Calculated properties

LaYCN2O2 (space group P3m1, no. 156), pressurized to 10 GPa by r2SCAN (remark: without LO-TO splitting) → top zone-centre optical mode 2179 cm-1
Sc4TiVNi6 (space group C2/m, no. 12) by BEEF-vdW → calculated bandgap 0.00 eV
Ga2SiSe (space group I-42d, no. 122) by PET-OMAD-S+D3(BJ) (machine-learned potential) (remark: without LO-TO splitting) → top zone-centre optical mode 416 cm-1
H4ZnO2Br2 (space group C2/m, no. 12) by PBEsol → minimum optical phonon frequency ω_min at the Γ point (imaginary modes negative) -102.5 cm-1
MoN2 (space group P-6m2), +2.25% biaxial strain in the (0001) plane, other dimensions held by LDA → strain energy per atom 20.88 meV per atom, average in-plane stress (tensile positive) 15.84 GPa
Sr6SnGeNF (space group F-43m, no. 216), lattice fixed to that of Sr6SnPbNF by PBEsol (remark: without LO-TO splitting) → top zone-centre optical mode 375 cm-1
ZnAgAl2 (space group P4/mmm, no. 123) by v2-sregTM → DOS within ~0.2 eV of E_F 0.333 states/eV per atom
Sc3As2S (space group Immm, no. 71) by MS0 → formation energy from the elements -1.67 eV per atom